DFT (PBE) gives a (100) slab of orthorhombic VNbO$_4$ [Imm2, #44] (4.0 Å film) a theoretical VBM–CBM gap of 0.32 eV. DFT (PBEsol) gives a (111) slab of fluorite-type cobalt disilicide [Fm$\bar{3}$m, #225] (9.2 Å film) (remark: doubtful: it includes the strain energy of another functional's geometry) a surface energy of 1.75 J m-2.